r2SCAN+rVV10 gives a C atom (in C7H18NSi, which has no bond to the surface; bonded to 2 H and 2 C; one of 2 alike) of reacted trimethyl(pyrrolidino)silane (turned into C7H18NSi (with H from the slab, with no bond to the surface)) on a-SiO₂ (4.1 OH/nm²) (adsorbed at an areal density of 0.69/nm²) (remark: one small patch, and a learned potential made the glass; the surface is metastable, as it has a lower form; other products may be lower) a bond length C-H of 1.09 Å, a shortest bond length C-C of 1.52 Å, a longest bond length C-C of 1.53 Å and a height above the adsorbate-free surface's top heavy atom of -0.6 Å. r2SCAN+rVV10 gives a C atom (bonded to 3 H and C; one of 8 alike) of intact adsorbed Ti(OiPr)4 on clean (0001) face of Al₂O₃ in the alpha phase (adsorbed at an areal density of 0.73/nm²) a bond length C-H of 1.09 Å, a bond length C-C of 1.51 Å and a height above the adsorbate-free surface's top heavy atom of 3.2 Å. r2SCAN+rVV10 gives a C atom (in C3H9OSi; bonded to 3 H and Si; one of 3 alike) of reacted SiMe3(OMe) (split into C3H9OSi (on Al and Ru) and CH3 (on Al and Ru)) on clean RuAl(110) surface (adsorbed at an areal density of 1.00/nm²) (remark: other products may be lower) a bond length C-H of 1.09 Å, a bond length C-Si of 1.86 Å and a height above the adsorbate-free surface's top heavy atom of 3.5 Å. r2SCAN+rVV10 predicts that a C atom (in C4H4S; bonded to H and 2 C, and to Ru of the surface; one of 2 alike) of reacted thiophene (rearranged) on clean Ru(0001) (adsorbed at an areal density of 0.99/nm²) (remark: other products may be lower) has a bond length C-H of 1.09 Å, a shortest bond length C-C of 1.43 Å, a longest bond length C-C of 1.45 Å, a bond length C-Ru (to the surface) of 2.18 Å and a height above the adsorbate-free surface's top heavy atom of 2.1 Å.